Within PET-MAD-S 1.6 (machine-learned potential), MgCu2SnTe4 (space group I-4, #82) is found to have a formation energy per atom of -0.40 eV per atom.
RuCu4Al5 (space group P4/m, #83) was studied in r2SCAN meta-GGA, where its formation energy per atom equals -0.38 eV per atom.